DFT results

| crystal | method | specific resistance [fΩ m²] |
|---|---|---|
| Σ = 19 (331) rhodium grain boundary | LDA (SIESTA, unrelaxed, basis: double-ζ polarised) | 0.4376 |
| Σ7(123) grain boundary in Mo with O at interstitial site 1 | LDA (SIESTA, unrelaxed, basis: double-ζ polarised, transmission mesh ang: 130) | 0.8426 |